DFT results

orthorhombic Al$_{2}$Ga$_{2}$GeSb$_{2}$Te (space group P2$_{1}$2$_{1}$2) | r2SCAN+rVV10 | shear modulus: 33 GPa | Young's modulus: 82 GPa
tetragonal Pd$_{4}$CsGe$_{2}$Si (space group P4/mmm) | DFT-r2SCAN | mean surface energy of the equilibrium shape: 0.53 J/m² | share of the equilibrium shape on its main form of face: 49 % | flatness of the equilibrium shape: 2.2 | elongation of the equilibrium shape: 1 | sphericity of the equilibrium shape: 0.83 | formation energy of a 5 nm particle: -0.318 eV per atom